crystal & system & method & remark & tin-119 hyperfine tensor eigenvalue with the smallest absolute value [MHz] & intermediate-magnitude principal component of the tin-119 hyperfine interaction [MHz] & principal ¹¹⁹Sn hyperfine coupling constant of largest magnitude [MHz] \\
\hline
rutile tin(IV) oxide & Rh-for-Sn substitution, charge +1, spin 1, about D2h symmetry, nucleus: Sn with 6 O at 2.06 to 2.07 Å, 4.77 Å from the atom with the most spin, mean of 4 alike & HSE06 hybrid DFT & the isotropic part lacks core polarization & 1.83 & 2.54 & 2.57 \\